β-Si3N4(0001) with 6.0 Si-H and 6.0 NH per nm², etch step (*N)2(*NH)SiH + HF(g) + NH3(g) → (*N)2(*NH)SiF + H2(g) + NH3(g) (HF replacing H, with NH3 as the proton's relay), 1.50 nm² cell
functional: r²SCAN+rVV10
remark: the saddle covers only part of the step
lower bound on the wavenumber of the unstable (imaginary) mode at the TS: 284 cm-1

(101)-oriented alpha-cristobalite SiO2 with a silanol number of 4.9 OH/nm2 (all single silanols), reaction O-Ti(C5Me5)(OMe)2* + H2O → O-Ti(C5Me5)(OH)(OMe)* + MeOH (co-reactant's ligand exchange; following O-H* + Ti(C5Me5)(OMe)3 → O-Ti(C5Me5)(OMe)2* + MeOH; the grafted Ti is bonded to one O of the surface), lateral cell size 1.63 nm²
functional: r²SCAN+rVV10
remark: so low a frequency is only rough
lower bound on the magnitude of the unstable-mode frequency at the transition state: 56 cm-1